| formula | symmetry | system | functional | result |
|---|---|---|---|---|
| SiC | F-43m | recoiling C atom, bonded to 4 Si, 184-atom cell at 0 K, kicked along [0.32 -0.48 1], 26° from pointing at a bonded neighbour, on a line that passes 0.8 Å from the Si atom 1.7 Å ahead | r2SCAN molecular dynamics | maximum kinetic energy of any atom other than the PKA at a recoil energy of 11.9 eV 3.3 eV; maximum kinetic energy of any atom other than the PKA at a recoil energy of 17.2 eV 4.8 eV; maximum kinetic energy of any atom other than the PKA at a recoil energy of 20.6 eV 5.8 eV; maximum kinetic energy of any atom other than the PKA at a recoil energy of 24.8 eV 6.8 eV; maximum kinetic energy of any atom other than the PKA at a recoil energy of 29.7 eV 7.9 eV; maximum kinetic energy of any atom other than the PKA at a recoil energy of 35.7 eV 9.2 eV |
| O2 Si1 | - | O recoil, alpha-quartz lattice, 180-atom simulation box at 0 K, [-0.37 -0.63 1 -0.83] recoil from a site 2-fold coordinated by Si, 23° off head-on with a bonded neighbor, Si atom 1.5 Å along and 0.6 Å off the launch line | r2SCAN molecular dynamics | maximum kinetic energy of any atom other than the PKA at a recoil energy of 32.6 eV 14.5 eV; maximum kinetic energy of any atom other than the PKA at a recoil energy of 35.7 eV 15.9 eV; maximum kinetic energy of any atom other than the PKA at a recoil energy of 39.1 eV 17.3 eV; maximum kinetic energy of any atom other than the PKA at a recoil energy of 42.8 eV 18.7 eV |
| Ga1 N1 | P6₃mc, hexagonal | Ga recoil, 192-atom wurtzite supercell at 0 K, primary knock-on atom bound to 4 N, driven away from one of them approx. 3° off that bond line, 67° from aiming at a bonded neighbour, inclined 72° to the c axis, launch line offset 1.3 Å from the Ga atom 4.3 Å ahead | r2SCAN molecular dynamics | maximum kinetic energy of any atom other than the PKA at a recoil energy of 11.9 eV 2.9 eV; maximum kinetic energy of any atom other than the PKA at a recoil energy of 14.3 eV 3.0 eV; maximum kinetic energy of any atom other than the PKA at a recoil energy of 17.2 eV 2.2 eV; maximum kinetic energy of any atom other than the PKA at a recoil energy of 20.6 eV 3.9 eV; maximum kinetic energy of any atom other than the PKA at a recoil energy of 22.6 eV 2.6 eV; maximum kinetic energy of any atom other than the PKA at a recoil energy of 24.8 eV 3.5 eV |
| Si3N4 | - | recoiling Si atom, β-Si3N4 structure, bonded to 4 N, 182-atom cell at 0 K, kicked about 3° off [10-10], 51° from pointing at a bonded neighbour, on a line that passes 1.1 Å from the Si atom 2.8 Å ahead | r2SCAN molecular dynamics | maximum kinetic energy of any atom other than the PKA at a recoil energy of 11.9 eV 1.1 eV; maximum kinetic energy of any atom other than the PKA at a recoil energy of 14.3 eV 1.7 eV; maximum kinetic energy of any atom other than the PKA at a recoil energy of 17.2 eV 2.6 eV; maximum kinetic energy of any atom other than the PKA at a recoil energy of 20.6 eV 2.5 eV; maximum kinetic energy of any atom other than the PKA at a recoil energy of 24.8 eV 3.4 eV; maximum kinetic energy of any atom other than the PKA at a recoil energy of 29.7 eV 4.3 eV |
| As1 Ga1 | F4̄3m, cubic | As recoil, T = 0 K, 144 atoms, CN = 4 (Ga), initial velocity along [0.17 -1 0.01], 48° off the PKA→bonded neighbor vector, impact parameter b = 1.6 Å to Ga 4.4 Å ahead | r2SCAN molecular dynamics | maximum kinetic energy of any atom other than the PKA at a recoil energy of 6.91 eV 1.3 eV; maximum kinetic energy of any atom other than the PKA at a recoil energy of 9.95 eV 1.5 eV; maximum kinetic energy of any atom other than the PKA at a recoil energy of 11.9 eV 1.7 eV; maximum kinetic energy of any atom other than the PKA at a recoil energy of 14.3 eV 1.9 eV; maximum kinetic energy of any atom other than the PKA at a recoil energy of 15.7 eV 1.4 eV; maximum kinetic energy of any atom other than the PKA at a recoil energy of 17.2 eV 1.5 eV |
| Al2 O3 | - | O recoil, corundum phase, site bonded to 4 aluminum atoms, 190-atom box at 0 K, knock-on in the [-0.23 1 -0.77 0.51] direction, 55° from head-on with a bonded neighbor, initial line of flight missing the oxygen atom 2.6 Å ahead by 0.7 Å | r2SCAN molecular dynamics | maximum kinetic energy of any atom other than the PKA at a recoil energy of 35.7 eV 6.6 eV; maximum kinetic energy of any atom other than the PKA at a recoil energy of 39.1 eV 7.8 eV; maximum kinetic energy of any atom other than the PKA at a recoil energy of 42.8 eV 9.0 eV |
| Si | Fd3̄m, cubic | Si recoil, T = 0 K, 144 atoms, CN = 4 (Si), initial velocity along [-1 -0.48 0.9], 16° off the PKA→bonded neighbor vector, impact parameter b = 0.7 Å to Si 2.3 Å ahead | r2SCAN molecular dynamics | maximum kinetic energy of any atom other than the PKA at a recoil energy of 6.91 eV 3.6 eV; maximum kinetic energy of any atom other than the PKA at a recoil energy of 8.29 eV 4.5 eV; maximum kinetic energy of any atom other than the PKA at a recoil energy of 9.95 eV 5.4 eV; maximum kinetic energy of any atom other than the PKA at a recoil energy of 11.9 eV 6.7 eV; maximum kinetic energy of any atom other than the PKA at a recoil energy of 13.1 eV 7.4 eV; maximum kinetic energy of any atom other than the PKA at a recoil energy of 14.3 eV 8.2 eV |
| C | Fd-3m | recoiling C atom, bonded to 4 C, 184-atom cell at 0 K, kicked along [0.69 1 -0.38], 54° from pointing at a bonded neighbour, on a line that passes 0.8 Å from the C atom 4.3 Å ahead | r2SCAN molecular dynamics | maximum kinetic energy of any atom other than the PKA at a recoil energy of 42.8 eV 7.1 eV; maximum kinetic energy of any atom other than the PKA at a recoil energy of 46.9 eV 8.6 eV; maximum kinetic energy of any atom other than the PKA at a recoil energy of 51.4 eV 10.1 eV |
| Al1 N1 | P6₃mc, hexagonal | N recoil, hexagonal wurtzite lattice, struck atom bound to 4 aluminum atoms, cell of 192 atoms at 0 K, knocked towards one of them at roughly 3° to the bond line, 3° from heading straight for a bonded atom and 71° from the hexagonal axis, initial line of flight missing the aluminum atom 1.9 Å ahead by 0.1 Å | r2SCAN molecular dynamics | maximum kinetic energy of any atom other than the PKA at a recoil energy of 35.7 eV 23.9 eV; maximum kinetic energy of any atom other than the PKA at a recoil energy of 39.1 eV 26.6 eV; maximum kinetic energy of any atom other than the PKA at a recoil energy of 42.8 eV 29.6 eV |
| Ge1 Si1 | F4̄3m, cubic | Si recoil, 144-atom cell, T = 0 K, struck atom bound to 4 Ge atoms, initial momentum tilted about 3° from [1̄1̄1̄] and 68° from the direction of a bonding partner, Ge atom 4.1 Å forward along the recoil axis at a lateral offset of 2.1 Å | r2SCAN molecular dynamics | maximum kinetic energy of any atom other than the PKA at a recoil energy of 6.91 eV 3.0 eV; maximum kinetic energy of any atom other than the PKA at a recoil energy of 8.29 eV 2.7 eV; maximum kinetic energy of any atom other than the PKA at a recoil energy of 9.09 eV 2.3 eV; maximum kinetic energy of any atom other than the PKA at a recoil energy of 9.95 eV 0.2 eV |